Within optB88-vdW//rev-vdW-DF2, the loss of one H atom from adsorbed SiH2 to the Ru(0001) surface, leaving SiH* and H* (remark: not checked against measurements) is found to have a reaction energy for separately adsorbed reactants and products of -0.11 eV.

the reaction SiH2Cl* → SiH2* + Cl* on Si-terminated Mo5Si3(110) was studied in harmonic transition-state theory on RPBE//rev-vdW-DF2, where its log10 k_fwd (s⁻¹) at 200 °C equals 3.4, its log10 k_fwd (s⁻¹) at 300 °C equals 5.1, its log10 k_fwd (s⁻¹) at 400 °C equals 6.3 and its log10 of the reverse rate constant in s⁻¹ at 300 °C, per site at unit coverages equals 5.1.

the electron-induced loss of a singly charged hydrogen cation from gas-phase PHBr2 leaving neutral PBr2 and 2 free electrons was studied in CCSD(T)//ωB97X-D3(BJ) (remark: not checked against measurements), where its Eth (thermochemical, 0 K) equals 16.66 eV.

Within DFT-HSE06, wurtzite AlN with Ca on 25% of the cation sites and Hf on 25% of the cation sites (stress-free, one quasi-random Al24Ca12Hf12N48 cell, single domain) (remark: not checked against measurements) is found to have a stiffness coefficient C11 of 230 GPa, a stiffness coefficient C12 of 129 GPa, a stiffness coefficient C13 of 107 GPa, a stiffness coefficient C33 of 147 GPa and a stiffness coefficient C44 of 79 GPa.

Within DFT-r2SCAN, Pt_{Si} in β-trisilicon tetranitride (total spin moment of 0 μB in the -2 charge state and 1 μB in the -3 charge state) (remark: the spin is unsure; such energies were too low in their lab check) is found to have a vertical PL energy, conduction band electron captured by the defect at q = -2 of 0.76 eV, a vertical photoionization energy for electron emission from charge state -3 of 3.07 eV, a vertical emission energy for radiative hole capture at charge state -3 of 1.92 eV and a vertical optical ionization energy, hole to the valence band, initial charge state -2 of 4.22 eV.

Within RPBE on r²SCAN+rVV10 geometries, a shorted ferroelectric capacitor with P4mm BaTiO3(001) meeting the terminal Ru plane of RuAl(001) at both interfaces (16 cation planes thick, ending in TiO2 below and BaO above, CsCl-type RuAl strained to fit the film, abrupt single-domain model, polarized away from the top interface) (remark: the same calculation in HSE06 missed its lab check; the electrode is strained by up to 5.9%; carriers spilled into the film in r2SCAN+rVV10, so barriers and fields reflect a pinned band edge, not the interface) is found to have an electron barrier height for polarization directed away from the interface of -0.11 eV, an electron barrier Φe at the interface with positive bound polarization charge of -0.07 eV, a p-type Schottky barrier with polarisation pointing away from the interface of 2.02 eV and a hole barrier height for polarization directed toward the interface of 1.98 eV.

A Ga atom (bonded to 4 O; 3.03 Å from the defect) at interstitial H (charge -1; as a hydroxyl; nearest metals Zn at 2.4 Å, Zn at 2.4 Å, In at 2.6 Å, In at 2.7 Å and In at 2.9 Å) in amorphous In-Ga-Zn oxide (In:Ga:Zn = 3:1:2) was studied in DFT-r2SCAN (remark: such values missed their lab check; a learned potential made the glass; the structure isn't a minimum in HSE06; it may ionize in a larger cell; metals trap two of the electrons, and in HSE06 such forms are almost never as stable as charge +1; includes a lasting rearrangement of the glass; the sign means little, as η is near 1), where its quadrupole interaction constant C_Q of the ⁷¹Ga nucleus equals -11.3 MHz and its EFG tensor asymmetry equals 0.98.

Within ωB97M-V//ωB97X-D3(BJ), the gas-phase dissociative ionization e⁻ + AlOI → AlO + I⁺ + 2 e⁻ (remark: not checked against measurements) is found to have an Eth (thermochemical, 0 K) of 13.19 eV.